Calculated properties

1. three-reactant thermal ALD of molybdenum on the Mo(110) facet, with a MoO2I2 dose, then an O2 dose, then a CH3OH dose, doses: 10 Pa for 2 s then 100 Pa for 10 s then 100 Pa for 10 s, with 5 s purges: a mean-field microkinetic model on RPBE//rev-vdW-DF2 (worse than guessing on published processes) (remark: this model missed its lab check; saturation is unsure, as dense layers rebuild the surface; no growth of Mo, with solid Mo4O11 favoured; that may be false, as this functional puts deposition too far uphill) net Mo growth per cycle (100 °C) 0.00 atoms/nm², net Mo growth per cycle (200 °C) 0.00 atoms/nm², net Mo growth per cycle (300 °C) 0.00 atoms/nm², net Mo growth per cycle (400 °C) 0.00 atoms/nm²